Calculated properties

Formula  System  Method  Remark  Result
Kr + Ru system (two neutral atoms in free space)  lowest state found, referenced to the free atoms  scalar-relativistic LDA  not checked against measurements  pair interaction energy at an interatomic distance of 0.3 Å 9703.9 eV; pair interaction energy at an interatomic distance of 0.4 Å 4590.7 eV; pair interaction energy at an interatomic distance of 0.45 Å 3285.0 eV; pair interaction energy at an interatomic distance of 0.5 Å 2338.7 eV; pair interaction energy at an interatomic distance of 0.6 Å 1277.8 eV; pair interaction energy at an interatomic distance of 0.7 Å 760.5 eV
Ar + Sc system (two neutral atoms in free space)  lowest state found, referenced to the free atoms  scalar-relativistic r2SCAN  not checked against measurements  pair interaction energy at an interatomic distance of 1.8 Å 4.822 eV; pair interaction energy at an interatomic distance of 2 Å 2.264 eV; pair interaction energy at an interatomic distance of 2.2 Å 1.118 eV; pair interaction energy at an interatomic distance of 2.4 Å 0.611 eV; pair interaction energy at an interatomic distance of 2.6 Å 0.358 eV; pair interaction energy at an interatomic distance of 2.8 Å 0.228 eV
P + Ir system (two neutral atoms in free space)  lowest state found, referenced to the free atoms  scalar-relativistic MP2  not checked against measurements; lacks spin-orbit coupling, which matters here  pair interaction energy at an interatomic distance of 1.5 Å 4.332 eV; pair interaction energy at an interatomic distance of 1.6 Å -0.452 eV; pair interaction energy at an interatomic distance of 1.8 Å -4.859 eV; pair interaction energy at an interatomic distance of 2 Å -5.732 eV
Si + Sc system (two neutral atoms in free space)  lowest state found, referenced to the free atoms  scalar-relativistic Hartree-Fock  not checked against measurements  pair interaction energy at an interatomic distance of 1.6 Å 7.684 eV; pair interaction energy at an interatomic distance of 1.8 Å 3.895 eV; pair interaction energy at an interatomic distance of 2 Å 1.601 eV; pair interaction energy at an interatomic distance of 2.2 Å -0.034 eV
an isolated pair of neutral He and Re atoms  lowest electronic state found, relative to the separate atoms  scalar-relativistic ωB97M-V  not checked against measurements; lacks spin-orbit coupling, which matters here  pair interaction energy at an interatomic distance of 1.2 Å 8.633 eV; pair interaction energy at an interatomic distance of 1.3 Å 5.868 eV; pair interaction energy at an interatomic distance of 1.4 Å 4.255 eV; pair interaction energy at an interatomic distance of 1.5 Å 3.350 eV; pair interaction energy at an interatomic distance of 1.6 Å 2.564 eV; pair interaction energy at an interatomic distance of 1.8 Å 1.526 eV
P + Cl system (two neutral atoms in free space)  lowest state found, referenced to the free atoms  scalar-relativistic r2SCAN  not checked against measurements  pair interaction energy at an interatomic distance of 0.45 Å 871.2 eV; pair interaction energy at an interatomic distance of 0.5 Å 645.8 eV; pair interaction energy at an interatomic distance of 0.6 Å 380.8 eV; pair interaction energy at an interatomic distance of 0.7 Å 242.8 eV; pair interaction energy at an interatomic distance of 0.8 Å 163.4 eV; pair interaction energy at an interatomic distance of 0.9 Å 110.6 eV
V + Te system (two neutral atoms in free space)  lowest state found, referenced to the free atoms  scalar-relativistic CCSD(T)  not checked against measurements  pair interaction energy at an interatomic distance of 0.9 Å 259.4 eV; pair interaction energy at an interatomic distance of 1 Å 173.1 eV; pair interaction energy at an interatomic distance of 1.1 Å 114.9 eV; pair interaction energy at an interatomic distance of 1.2 Å 74.84 eV; pair interaction energy at an interatomic distance of 1.3 Å 49.38 eV; pair interaction energy at an interatomic distance of 1.4 Å 32.31 eV
an isolated pair of neutral V and Cd atoms  lowest electronic state found, relative to the separate atoms  scalar-relativistic r2SCAN  not checked against measurements; r2SCAN's free V atom has a configuration that isn't the lowest in CCSD(T)  pair interaction energy at an interatomic distance of 1 Å 138.8 eV; pair interaction energy at an interatomic distance of 1.1 Å 91.92 eV; pair interaction energy at an interatomic distance of 1.2 Å 61.97 eV; pair interaction energy at an interatomic distance of 1.3 Å 41.47 eV; pair interaction energy at an interatomic distance of 1.4 Å 27.76 eV; pair interaction energy at an interatomic distance of 1.5 Å 18.68 eV